First-principles data

With PBEsol, we obtain for Ti6CO2 (space group P-31m) a mean atomic volume of 12.1 A^3/atom.
Calculations on BiPt₁₆Sb (space group C2/m, monoclinic) with HSE06 yield a mean atomic volume of 15.8 A^3/atom.